Calculations on the reaction APTES → C9H22NO3Si* + H* (by N-H scission; APTES = (3-aminopropyl)triethoxysilane) on amorphous Al2O3 surface bearing 7.2 OH groups per nm² (lateral cell area: 1.11 nm²) with HSE06-D3(BJ)//r2SCAN+rVV10 (remark: not checked against measurements; one patch of a glass that a learned potential made; the slab has a lower form) yield a reaction energy (from the separated reactants to the adsorbed products) of -1.02 eV.

Calculations on the dissociation step *Ru(CH2CHCHCH2)(CO) → *Ru(CO) + *CH2CHCHCH2 on the (0001) facet of Ru with RPBE//rev-vdW-DF2 (remark: this method puts whole depositions too far uphill) yield a reaction energy (each species adsorbed separately) of 0.19 eV.

With rev-vdW-DF2, we obtain for the reaction Ni(Me-amd)* → Ni* + Me-amd* on Al/Ni-terminated NiAl(110) (Me-amd: N,N'-dimethylacetamidinate) (remark: this method puts whole depositions too far uphill) a reaction energy (each species adsorbed separately) of 0.23 eV.

Calculations on the reaction Ta(cyclo[CCHCHCHCH])(CO)4* → Ta(CO)4* + cyclo[CCHCHCHCH]* on Si-terminated TaSi2(10-12) with RPBE//rev-vdW-DF2 (remark: this method puts whole depositions too far uphill; the surface itself rearranges) yield a reaction energy (each species adsorbed separately) of -0.81 eV.

With rev-vdW-DF2 on r2SCAN+rVV10 geometries, we obtain for the reaction Si-H + H2S → Si-SH + H2 of one molecule with one Si-H bond in amorphous Si36N22C28H54 (SiCN:H, [H] = 39 at.%) (averaged over 3 representative bonds) (remark: the same calculation in r2SCAN+rVV10 missed its lab check on reaction energies; the glass is a bond-switching model) a reaction energy (from the free gas and the empty glass, with the by-product removed to the gas, negative if favourable) of -0.36 eV.

With RPBE//rev-vdW-DF2, we obtain for dissociation of adsorbed SiBrI into SiBr* and I* on Si-terminated NbSi2(10-12) (remark: not checked against measurements) a reaction energy (each species adsorbed separately) of -0.96 eV.

Calculations on HCN_ad → CN_ad + H_ad on TiSi2(021) (C49 phase, Si termination, axes b > c > a) with r2SCAN+rVV10//rev-vdW-DF2 (remark: not checked against measurements) yield a reaction energy (each species adsorbed separately) of 0.28 eV.

Calculations on the reaction O-H* + AlMe3 → O-AlMe2* + CH4 (first ligand exchange) on hydroxylated anatase TiO2(001) (4.7 terminal OH nm⁻²) (1.28 nm² slab cell) with r2SCAN+rVV10 (remark: not checked against measurements; other bonds change too) yield a reaction energy (from the separated reactants to the separated products) of -2.48 eV and a reaction energy (from the separated reactants to the adsorbed products, before desorption) of -2.33 eV.

Calculations on the reaction CH3CH2CH3* → CH3CH2CH2* + H* on Al-terminated γ-TiAl(110) with r2SCAN+rVV10//rev-vdW-DF2 (remark: not checked against measurements; the slab's lower magnetic state isn't used) yield a reaction energy (each species adsorbed separately) of 0.20 eV.

With HSE06-D3(BJ)//r2SCAN+rVV10, we obtain for the reaction MoO2Cl2 → MoO2Cl* + Cl* at a full inhibitor layer of acetic acid (bound by AcOH + OH* → C2H3O2* + H2O; 5.7 per nm²) on model of the native oxide film on cobalt, wurtzite CoO(0001) with bridging OH at a surface density of 5.7 nm⁻² (lateral cell area: 1.40 nm²) (remark: not checked against measurements; other bonds change too) a reaction energy (from the separated reactants to the adsorbed products) of 0.43 eV.

With r2SCAN+rVV10//rev-vdW-DF2, we obtain for the surface reaction O2(ads) → 2 O(ads) on Ir(111) with 1.9 preadsorbed EtCp ligands per nm² (simulation cell of 1.61 nm² in the surface plane) (remark: not checked against measurements) a reaction energy (each species adsorbed separately) of -2.55 eV.

Calculations on the reaction In (adatom) + Ga (top layer) → In (top layer) + Ga (adatom) (an adatom's exchange into the top layer) on clean (110) surface of GaAs (1.35 nm² slab cell) with rev-vdW-DF2//r2SCAN+rVV10 (remark: not checked against measurements) yield a reaction energy of 0.44 eV.